Simulation summary

Q: What does DFT (r2SCAN) give for an O atom (bonded to 2 Ga and 1 Zn; 2.93 Å from the defect) at an O vacancy holding one H (charge +1; as H on metal; the missing O was bonded to 2 Ga and 1 Zn; nearest metals Ga at 1.8 Å, Ga at 1.9 Å, Zn at 2.6 Å, Zn at 3.0 Å and Zn at 3.2 Å) in low-density non-crystalline InGaZnO4 (mass density 5.24 g/cm³) (remark: not checked against measurements; a learned potential made the glass; without the cell's charged background, about 0.2 eV higher per unit of positive charge; with the core hole its sign may differ)?
A: The initial-state O 1s binding-energy shift (relative to its element's mean in the defect-free film) is 0.06 eV and the initial-state O 1s binding-energy shift (relative to the same atom without the defect) is 0.20 eV.